compound	symmetry	theory	remark	net magnetic moment [μB per atom]
Ga2Mg3Y	#71	r²SCAN	-	0.00
HgCd2	I4/mmm	r²SCAN	-	0.00
Au3Pd8	#12	r²SCAN	the magnetic order is undecided	0.18
In2HgSe3	#160	r2SCAN+rVV10	-	0.00